- clean (10-10) surface of AlN, surface Al atom (bonded to 3 N, and to Co of the adsorbate; level with the adsorbate-free surface's top heavy atom) beside intact adsorbed CoCp(CO)2, coverage 1.08 per nm²: r²SCAN ΔSCF on r²SCAN+rVV10 geometries (remark: its lab check passed, but had no case like this) Al 2p3/2 chemical shift referenced to the substrate's own Al 2p3/2 line 0.26 eV, initial-state contribution to the Al 2p3/2 core-level shift relative to the substrate peak 0.46 eV, final-state contribution to the Al 2p3/2 core-level shift relative to the substrate peak -0.20 eV
- bare a-Al2O3, surface Al atom (bonded to 5 O; 2.5 Å below the adsorbate-free surface's top heavy atom) beside reacted ZnEt2 (split into C2H5Zn (on O) and C2H5 (on Al)), coverage 0.90 per nm²: HSE06 ΔSCF on r²SCAN+rVV10 geometries (remark: its lab check passed, but had no case like this; one small patch, and a learned potential made the glass; other products may be lower) Al 2p3/2 chemical shift referenced to the substrate's own Al 2p3/2 line 0.52 eV